First-principles data

formula & symmetry & system & theory & remark & ZPE-uncorrected E_bind(S_i–vacancy) with attraction taken as positive [eV] & trapping energy of interstitial sulfur at the vacancy (positive if trapping is favourable, including r2SCAN zero-point energy) [eV] \\
\hline
IrSi & Pnma, orthorhombic & S at a vacancy trap on the Si sublattice, 6 Ir and 2 Si around the sulfur atom & PBEsol on rescaled r2SCAN geometries & not checked against measurements & 4.60 & 4.63 \\
ZrSi₂ & Cmcm, orthorhombic & S at a vacancy trap on the Zr sublattice, S coordinated by 2 Si and 5 Zr, host Si displaced from the lattice sites & PBEsol on rescaled r2SCAN geometries & not checked against measurements & 2.31 & 2.31 \\
TiSi & Pnma, orthorhombic & S at a vacancy trap on the Si sublattice, 7 Ti and 2 Si around the sulfur atom & PBEsol on rescaled r2SCAN geometries & not checked against measurements & 5.36 & 5.38 \\